Calculations on one impact of a neutral 25 eV He atom on Si(100)-2×1 fully covered by H-Si-Si-H dimers (impinging along the normal, aimed 0.1 Å from the highest Si, with the line 0.58 Å from an H atom 1.4 Å over the top and 0.10 Å from an Si atom in the top level, surface at 0 K) with r²SCAN (remark: not checked against measurements; a longer run might end differently; one trajectory, not a mean) yield an energy of the relaxed post-impact slab and all outgoing species at rest, relative to the initial slab plus the isolated projectile of 3.49 eV.

Calculations on one impact of a neutral 50 eV Ar atom on rearranged amorphous SiO₂ with F (perpendicular incidence, target point 0.1 Å from the highest Si, line 0.89 Å from F lying 0.8 Å above the top and 0.10 Å from Si lying 0.4 Å below the top, substrate at 0 K) with r²SCAN (remark: not checked against measurements; one trajectory, not a mean; a learned potential made the glass) yield an energy of the relaxed post-impact slab and all outgoing species at rest, relative to the initial slab plus the isolated projectile of 6.25 eV.

With r²SCAN, we obtain for one impact of a neutral 50 eV Ar atom on clean Ru(0001) surface (normal incidence, aimed 0.1 Å from the topmost Ru atom, impact parameters 0.10 Å to top-layer Ru and 1.48 Å to Ru lying 2.0 Å below the top, slab temperature 0 K) (remark: not checked against measurements; one trajectory, not a mean) an energy of the relaxed post-impact slab and all outgoing species at rest, relative to the initial slab plus the isolated projectile of 7.92 eV.

With r2SCAN+rVV10 on r2SCAN geometries, we obtain for one impact of a neutral 25 eV Br atom on rearranged form of bare β-Si3N4(0001) (incident along the normal, aimed at a point 0.1 Å from the highest Si atom, on a line that passes 0.10 Å from Si 0.6 Å below the top and 1.66 Å from N at the top, slab at 0 K) (remark: not checked against measurements; one trajectory, not a mean; too near zero to tell its sign) a lasting energy change of the relaxed slab holding the Br and whatever left it, at rest, relative to the untouched slab and the free projectile of -0.61 eV.